Computed values

When CuMg5O6 (#12) is calculated with DFT-r2SCAN, the elastic shear modulus is 110 GPa, the Young's modulus of elasticity is 271 GPa, the Poisson ratio (ν) is 0.23, the mass density is 4.16 g/cc, the bulk modulus −V(∂P/∂V) is 164 GPa and the universal anisotropy is 0.43. When CuNi2O4 (Fd-3m) is calculated with r²SCAN+U (remark: metallic, and in good metals electrons carry most of the heat), the Pugh's ratio B/G is 5.83, the longitudinal sound velocity is 6.20 km/s, the transverse elastic wave velocity v_t is 2.32 km/s, the average sound velocity is 2.63 km/s, the T_D is 367 K and the amorphous limit of the lattice thermal conductivity is 1.3 W/m·K.